We ran ωB97M-V/SMD//B3LYP-D4 on the first transition state in the aqueous cleavage of the Sn-N bond of SnF3-NHSn(OH)3 (a cluster model of the oxidised surface of a nitride of Sn) by H3PO4 (3 further explicit waters, etchant at 1 mol/L, a path on which the metal first binds the new group; at this point: Sn-O forms) and found that its Sn-N Wiberg bond order (bond to the leaving group) is 0.58, its intrinsic atomic orbital charge on the central Sn is 2.06 e, its intrinsic atomic orbital charge on the leaving N is -0.94 e and its Sn-O Wiberg bond order (forming bond) is 0.05.